Simulation summary

Crystal & Space group & Case & Method & Result \\
\hline
yuanjiangite (AuSn) & - & -4.5% (11-20) biaxial strain & PBEsol & density of states within about 0.2 eV of the Fermi level 0.364 states/eV per atom; energy relative to the unstrained cell 41.28 meV/atom; mean in-plane stress, positive in tension -6.566 GPa \\
TiRu2Al & Fm-3m & on the lattice of TiNi2Al & r2SCAN & density of states within about 0.2 eV of the Fermi level 0.782 states/eV per atom; mean Fermi velocity 3.739 10⁵ m/s; shear modulus (Hill average) 134.8 GPa; Young's modulus (Hill average) 357.6 GPa; elastic constant C11 524.8 GPa; elastic constant C12 253.5 GPa \\
Nb2CN & Imm2 & +1% biaxial strain in the (001) plane & PBE & density of states within about 0.2 eV of the Fermi level 0.536 states/eV per atom; mean Fermi velocity 3.299 10⁵ m/s; energy relative to the unstrained cell 4.422 meV/atom; mean in-plane stress, positive in tension 6.358 GPa \\
ordered Ta0.25Nb0.75P & Pm, #6 & uniaxial [001] strain of +0.5% & PBE & density of states within about 0.2 eV of the Fermi level 0.708 states/eV per atom; energy relative to the unstrained cell 0.283 meV/atom; uniaxial stress, positive in tension 0.973 GPa \\
NiAl & R-3m, #166 & +1.6% (0001) biaxial strain & r2SCAN & density of states within about 0.2 eV of the Fermi level 0.371 states/eV per atom; mean Fermi velocity 6.764 10⁵ m/s; energy relative to the unstrained cell 5.842 meV/atom; mean in-plane stress, positive in tension 4.669 GPa \\
Nb4AsP3 & Pmm2 & +1% biaxial strain in the (001) plane & r2SCAN & density of states within about 0.2 eV of the Fermi level 0.127 states/eV per atom; energy relative to the unstrained cell 3.559 meV/atom; mean in-plane stress, positive in tension 3.612 GPa \\
Sr2NbTiO6 & P4/mmm, #123 & uniaxial [001] strain of -2% & r2SCAN+SOC & density of states within about 0.2 eV of the Fermi level 0.209 states/eV per atom \\
LiRhPdBi & F-43m, #216 & - & PBE & density of states within about 0.2 eV of the Fermi level 0.787 states/eV per atom; mean Fermi velocity 3.812 10⁵ m/s \\
rock salt VN & Fm-3m, #225 & - & WC & density of states within about 0.2 eV of the Fermi level 0.824 states/eV per atom; mean Fermi velocity 4.490 10⁵ m/s \\
WRe & R-3m, #166 & at a pressure of 16 GPa & LDA & density of states within about 0.2 eV of the Fermi level 0.817 states/eV per atom; enthalpy relative to the CsCl type structure 167.2 meV/atom \\
TaCoNi2Al2 & Amm2, #38 & - & PBEsol & density of states within about 0.2 eV of the Fermi level 0.563 states/eV per atom \\
ordered Mo0.25W0.75 & Fm-3m, #225 & - & PBE & density of states within about 0.2 eV of the Fermi level 0.520 states/eV per atom; mean Fermi velocity 5.112 10⁵ m/s \\
cubic perovskite BaRuO3 & Pm-3m, #221 & - & RPBE & density of states within about 0.2 eV of the Fermi level 0.438 states/eV per atom; spin polarisation near the Fermi level -9.10 %; largest spin moment on one atom 1.472 μB \\
AgCu2In & F-43m & at 8 GPa & r2SCAN+SOC & density of states within about 0.2 eV of the Fermi level 0.246 states/eV per atom; mean Fermi velocity 13.61 10⁵ m/s \\
ZrTi5 & P-6m2, #187 & - & SCAN & density of states within about 0.2 eV of the Fermi level 0.865 states/eV per atom \\
SiC & Cm, #8 & - & AM05 & density of states within about 0.2 eV of the Fermi level 0.172 states/eV per atom \\